Q: What does HSE06 give for Bi2GaO4Br (P4/nbm)?
A: The theoretical band-gap energy is 2.8 eV.

Task: estimate the PBEsol result for Ti2NbRu (P4/mmm).
Answer: enthalpy of formation -0.3 eV/atom

Task: estimate the PBE result for Cs2KCrBr6 (P21/c).
Answer: theoretical smallest direct gap 1.64 eV

Task: estimate the PBE result for Os7Si5Zr6 (#25).
Answer: volume per atom 16 Å3/atom

Q: What does r2SCAN+rVV10 give for AsAuBiCs (#36)?
A: The enthalpy of formation is -0.3 eV/atom.

Task: estimate the r2SCAN+rVV10 result for O4PbTa (#15).
Answer: magnetic moment 0.0 Bohr magnetons per atom

Task: estimate the r2SCAN result for Gd2NiRh (#225).
Answer: magnetic moment 3.6 Bohr magnetons per atom

Task: estimate the r2SCAN+rVV10 result for H3MoO3 (#174).
Answer: magnetic moment 0.0 Bohr magnetons per atom

Task: estimate the r2SCAN+rVV10 result for Ba2Br5Tl (#140).
Answer: ρ 5.37 g/cm3, E_compound − E_competing phases 56 meV per atom and E_coh per atom 3.88 eV/atom

Q: What does HSE06 give for LiLuO6Ti2 (#146)?
A: The theoretical band-gap energy is 5.3 eV.

Q: What does r2SCAN+rVV10 give for ZnBeS2 (R3m)?
A: The magnetic moment is 0.0 Bohr magnetons per atom.

Q: What does PBEsol+DMFT at 1200 K with a fixed double counting give for LaCoO3 (P-1) (double counting: fixed, kelvin: 1200)?
A: The magnetic-ion contribution to the states at the poorer edge of the DMFT gap (0 if there is no gap or a wide band sets it) is 0.0 %.

Q: What does r2SCAN+rVV10 give for RbLiSiP2 (Cmme)?
A: The enthalpy of formation is -0.7 eV/atom.

Task: estimate the PBE0 result for F5PbSb (#8).
Answer: theoretical smallest direct gap 6.60 eV and ρ 5.80 g/cm3

Task: estimate the r2SCAN result for Ba3O(CO4) (I4/mcm).
Answer: magnetic moment 0.0 Bohr magnetons per atom

Q: What does r2SCAN give for F5LaOPu (#187) (remark: the magnetic order is undecided)?
A: The largest site-resolved magnetic moment is 3.67 Bohr magnetons, the saturation magnetization is 0.46 T and the energy of the lowest non-ferromagnetic order relative to the ferromagnetic state is 0.0 meV per magnetic atom.

Q: What does r2SCAN give for AlBO4Sr (#82)?
A: The enthalpy of formation is -3.0 eV/atom.

Q: What does r2SCAN give for GeLi2O5V (#129)?
A: The enthalpy of formation is -2.3 eV/atom.

Task: estimate the a learned potential, on a structure that the potential relaxed and DFT didn't result for Co9Cu2Ni6Y2 (#166).
Answer: V_MLIP (MLIP-relaxed geometry, not DFT-relaxed) 12.59 Å3/atom, ΔEf with both energy and relaxation from an ML potential instead of DFT -0.134 eV/atom and MLIP energy above competing phases (MLIP-relaxed structure, no DFT relaxation) 38 meV per atom

Task: estimate the r2SCAN result for NiP2Rb2 (#71).
Answer: enthalpy of formation -0.5 eV/atom

Task: estimate the PBE result for Ca2BiF7 (Imm2) (compare: mixture).
Answer: equilibrium volume V0 (GGA-PBE) 13.42 Å3/atom and ΔEf (PBE) -3.244 eV/atom

Q: What does r2SCAN+D4 give for C3FScTa4 (#164)?
A: The ρ is 11.80 g/cm3 and the electronic DOS g(EF) is 0.19 per eV per atom.

Q: What does r2SCAN with independent particles and HSE06's gap, where absorption reaches 1 per μm give for Ca2NbO6Rh (#14) (gap: HSE06, wavelength: 589, thickness: 500)?
A: The absorption onset (α = 1 μm⁻¹) is 1.51 eV.

Q: What does r2SCAN give for CsF6Pa (#194)?
A: The magnetic moment is 0.0 Bohr magnetons per atom.